## the aqueous conversion of [InF2(H2O)4]⁺ (octahedral, singlet) to [InF2(H2O)3]⁺ (trigonal bipyramidal, singlet), balanced by liquid water
r2SCAN-D4/SMD//B3LYP-D4 with no outer waters results
remark: not checked against measurements; a structure keeps a stray imaginary mode
change in standard Gibbs free energy at 25 °C: 33.2 kJ/mol

## VCl5 (space group P-1)
rev-vdW-DF2 results
remark: not checked against measurements; has imaginary modes
enthalpy of formation at 298 K from solid V and Cl2 gas at 1 bar (harmonic approximation): -1.154 eV/atom

## freestanding anatase (I41/amd) TiO2 (101) slab with 5 cation layers, without adsorbed species
one-shot HSE06 on r2SCAN+rVV10 orbitals and geometries results
remark: not checked against measurements; one-shot gaps come out too wide in this compound; the k-mesh can miss a band edge
electron affinity E_vac − E_C (bulk E_C, avg. of both faces): 4.38 eV

## rutile TiO2 with 2 Ti replaced by Sc and 1 oxygen vacancy in a supercell of 8 formula units, lowest arrangement found, (110) film clamped to the lattice of IrO2, space group Imm2, the ideal rutile cell's axes a ≤ b
DFT-LDA results
remark: the same calculation in r2SCAN+rVV10 missed its lab check; for one orientation of the dopants; r2SCAN+rVV10 missed a lab check of how strain shifts anatase's soft mode; undoped rutile TiO2 comes out much too soft
polar soft-mode frequency ω_SM along a: 211 cm^-1
soft-mode frequency ω_s in the b direction: 211 cm^-1
soft-mode frequency (E ∥ c): 89 cm^-1
soft-mode share of the a-axis lattice permittivity: 0.12
relative contribution of the soft mode to the lattice dielectric constant along b: 0.12
soft-mode fraction of the ionic dielectric constant along c: 0.21

## Pb2ZrTiO6 (space group R3m), vanadium (V, which isn't a vacancy) on Zr's site
HSE06 hybrid DFT results
remark: less sure for a partly filled d or f shell; a charge may not be stable; the carriers may be the host's own; the host's gap is unsure; this method missed its lab check
(2-/3-) level relative to the valence band maximum: 3.17 eV
(2-/3-) level's depth below the conduction band minimum: 0.76 eV

## clean Mo(110), reaction [C4H10O3P]* + Mo(CO)6 → [C4H10O3P]Mo(CO)5* + CO at a full inhibitor layer of butylphosphonic acid (bound by BuPO3H2 → PC4H10O3* + ½ H2; 5.9 per nm²), less one molecule per cell,, 1.54 nm² supercell, gas pressure 10 Pa
transition-state theory on optB88-vdW//r2SCAN+rVV10 results
remark: not checked against measurements; from a constrained structure, not a true saddle; the final products' energy is unknown; the reference layer relaxed to a lower form; with estimated vibrations
log₁₀ of the net reaction rate per surface site (s⁻¹) at 150 °C, side reactions ignored: -66.6
log₁₀ of the net reaction rate per surface site (s⁻¹) at 250 °C, side reactions ignored: -54.6
log₁₀ of the net reaction rate per surface site (s⁻¹) at 350 °C, side reactions ignored: -46.4

## H-covered Al(111) at a coverage of 4.8 H atoms/nm², starting from the clean surface, removal of one surface atom as AlH(g), 0.83 nm² surface cell
rev-vdW-DF2//r2SCAN+rVV10 results
remark: not checked against measurements; a rebuilt layer, which a real surface needn't reach; an upper bound
lowest removal energy found among the sites, with any ligands supplied by the surface: 3.03 eV

## anatase TiO2 with 2 In for Ti and 1 O vacancy in 12 formula units, lowest arrangement found, stress-free
HSE06 on r2SCAN+rVV10 geometries results
remark: the same calculation in r2SCAN+rVV10 missed its lab check; the rutile cell can't hold a distortion that may lower it; these methods wrongly put other TiO2 phases below rutile
total energy with respect to the rutile phase: -69.4 meV per formula unit

## freestanding Hf0.5Zr0.5O2 membrane with (101) faces and 12 cation layers, derived from the polar oIII polymorph (Pca2_1), P ∥ c, alternating Hf/Zr planes, unpassivated
one-shot HSE06 on r2SCAN+rVV10 orbitals and geometries results
remark: not checked against measurements
relative energy of the parent bulk polymorph, referenced to bulk monoclinic P21/c: 66.1 meV per cation

## gas-phase dissociative electron attachment e⁻ + GaMe2(CH2tBu) → GaMe2⁻ + CH2tBu
r2SCAN-D4//ωB97X-D3(BJ) results
remark: not checked against measurements
reaction threshold energy from thermochemistry at 0 K: 1.96 eV

## MeCHO adsorbed on amorphous SiO2 with 4.1 OH per nm², coverage 0.69 per nm², intact
ωB97M-V//r2SCAN+rVV10 results
remark: the same calculation in r2SCAN+rVV10 missed its lab check; one small patch, and a learned potential made the glass; the surface is metastable, as it has a lower form; at best metastable, as a reacted form is lower in r2SCAN+rVV10
adsorption energy (negative if bound): -0.96 eV

## gallium-doped Hf0.5Zr0.5O2, antipolar orthorhombic phase (Pbca), 6.25% of cation sites doped, 1.56% of oxygen sites vacant as compensation, in-plane cell vectors of the polar phase's (001) plane scaled by +2% biaxial strain, own orientation of lowest energy, one special quasi-random Hf15Zr15Ga2O63 cell
r2SCAN+rVV10 results
mean net Bader charge of Ga: 1.99 e
mean net Bader charge of Hf: 2.73 e
mean net Bader charge of Zr: 2.68 e
mean net Bader charge of O: -1.35 e

## baddeleyite-type HfO2, N_O–V_O pair, charge 0, spin 1/2, on the O site with 4 Hf at a mean 2.20 Å and the O site with 3 Hf at a mean 2.08 Å, about C1 symmetry, nucleus: Hf with 5 O at 2.07 to 2.17 Å and 1 N at 2.12 Å, 4.1 Å from the atom with the most spin
r2SCAN on HSE06 geometries results
remark: hardly checked against measurements for such a metal; the orbital term is left out, and may be large; the isotropic part lacks core polarization
Hf-177 isotropic HFCC: 66.5 MHz
axial hyperfine constant b of hafnium-177 with A∥ = a + 2b: 5.99 MHz

## amorphous Al2O3 with 7.2 OH per nm², reaction [C6H6N]* + W(CO)6 → [C6H6N]W(CO)5* + CO at a full inhibitor layer of aniline (bound by aniline + OH* → C6H6N* + H2O; 4.5 per nm²), less one molecule per cell,, 1.11 nm² cell, gas at 10 Pa
transition-state theory on HSE06-D3(BJ)//r2SCAN+rVV10 results
remark: not checked against measurements; one patch of a glass that a learned potential made; the slab has a lower form; with estimated vibrations
E_a(from adsorbed state, 250 °C) in the Arrhenius rate law: 1.98 eV
log10 of the first-order rate constant for reaction of the adsorbed species, in s⁻¹, at 250 °C: -6.9
lg(k_rev/s⁻¹), T = 250 °C: 4.0
log10 γ (γ = reaction probability per collision) at 250 °C: -18.8

## amorphous In-Ga-Zn oxide (In:Ga:Zn = 3:2:1), O atom (bonded to 2 In and 2 Ga; 3.64 Å from the defect) at an O vacancy (charge +2; the missing O was bonded to 2 In and 1 Ga; nearest metals In at 2.2 Å, Ga at 2.3 Å, In at 2.6 Å, In at 3.0 Å and Ga at 3.4 Å)
LAK on r2SCAN geometries results
remark: such values missed their lab check; a learned potential made the glass
nuclear quadrupole coupling constant C_Q of ¹⁷O: 2.89 MHz

## low-density a-InGaZnO4 (ρ = 4.75 g/cm³), O atom (bonded to 3 In and 1 Zn; 3.34 Å from the defect) at an O vacancy (charge +2; the missing O was bonded to 1 In, 1 Ga and 1 Zn; nearest metals Zn at 2.3 Å, In at 3.3 Å, Ga at 3.3 Å and In at 3.6 Å)
HSE06 on r2SCAN geometries results
remark: such values missed their lab check; a learned potential made the glass
nuclear quadrupole coupling constant C_Q of ¹⁷O: 2.96 MHz

## reaction Al(C2H5)(Cp)* → Al(C2H5)* + (Cp)* on Al-terminated Al3Ta(110)
r2SCAN+rVV10//rev-vdW-DF2 results
remark: the same calculation in rev-vdW-DF2 missed its lab check; the saddle has no imaginary mode on a rigid slab
activation energy (E_a) relative to the adsorbed reactant state: 0.28 eV

## Si(100)-(2×1), with one H on each dimer atom, then modified (H replaced by Cl: 0.8 per nm²), recoil ejection of Cl from the surface, kick along the outward normal to the Cl atom, which has 1 Cl-Si bond to the surface and is outermost, 1.18 nm² cell at 0 K
r2SCAN meta-GGA results
remark: this method missed its lab check on differences between elements' cohesive energies
E_removal (neutral Cl to infinite separation, unrelaxed): 4.14 eV

## clean W(110), reaction MoO2Cl2 → MoO2Cl* + Cl* at a full inhibitor layer of acetic acid (bound by AcOH → C2H3O2* + ½ H2; 7.4 per nm²), 1.48 nm² supercell
rev-vdW-DF2//r2SCAN+rVV10 results
remark: not checked against measurements; from a constrained structure, not a true saddle; the adsorbed precursor is ionized, so this holds only at about one per cell; the inhibitors move aside, over an unknown barrier
E_TS − E_IS, with the adsorbed state as initial state (IS): 1.79 eV

## β-Si3N4(0001) with 6.0 OH and 6.0 NH per nm², carrying the product of Ru(dmbd)(CO)3 → Ru(dmbd)(CO)2* + CO, H2 adsorbed, 1.50 nm² supercell, gas pressure 10 Pa
transition-state theory on optB88-vdW//r2SCAN+rVV10 results
remark: not checked against measurements; the slab has a lower form
log10 of the equilibrium fractional coverage by the intact molecule at 250 °C, ignoring reactions: -7.4

## a-InZnO (In:Zn = 1:1), O atom (neighbours Zn at 1.91 Å (which has 4 O), Zn at 1.97 Å (4 O), Zn at 2.07 Å (4 O), In at 2.20 Å (5 O); 2.55 Å from the defect) at interstitial H (charge -1; as H on metal; nearest metals Zn at 1.7 Å, In at 1.8 Å, Zn at 2.5 Å, In at 2.8 Å and Zn at 3.3 Å)
r2SCAN meta-GGA results
remark: such values missed their lab check; a learned potential made the glass; usually not the lowest form at this charge
nuclear quadrupole coupling constant C_Q of ¹⁷O: -2.59 MHz
asymmetry parameter of the nuclear quadrupole interaction: 0.36

## gas-phase dissociative ionization e⁻ + Ti(OiPr)4 → Ti(OiPr)3⁺ + OiPr + 2 e⁻
ωB97M-V//ωB97X-D3(BJ) results
remark: not checked against measurements
reaction threshold energy from thermochemistry at 0 K: 10.47 eV

## Rh_4 on single-layer MoS2, most favorable adsorption geometry found, cluster unreacted with the surface
rev-vdW-DF2 results
remark: the same calculation in r2SCAN+rVV10 missed its lab check; rests on an intact structure that is metastable against reacting with the surface
energy required to detach a single atom from the cluster onto the bare surface as an isolated adatom: 1.11 eV

## gas-phase reaction Ni(EtCp)2 + H2 → Ni(EtCp)H + EtCpH
ωB97M(2)//PBE0-D3(BJ) results
remark: not checked against measurements
298 K reaction enthalpy: 188.2 kJ/mol